Within r2SCAN+rVV10, trigonal TaSn2PtS8 (space group P3m1, trigonal) is found to have an E_form of -0.70 eV per atom.
tetragonal BaPdGa6 (space group P4/mmm, tetragonal) was studied in MS2 (remark: doubtful: it includes the strain energy of another functional's geometry), where its E_form equals -0.50 eV per atom.
A15 Cr3Ge was studied in MACE-MPA-0 (machine-learned potential), where its E_form equals -0.11 eV per atom.
Within TM, tetragonal Cu2O (space group P4_2/mnm, tetragonal) (remark: doubtful: it includes the strain energy of another functional's geometry) is found to have an E_form of -0.16 eV per atom. As measured, Cu2O (cuprite, Pn-3m) has a formation enthalpy of -168.6 kJ/mol (298 K).